{"formula": "Ge2P2S6", "sg": "R-3", "xc": "r2SCAN+rVV10", "bulk elastic modulus [GPa]": 26}
{"formula": "Bi1 Li1 O2", "sg": "P4/nmm", "xc": "G₀W₀@r2SCAN", "calculated fundamental band gap from G₀W₀ [eV]": 1.64}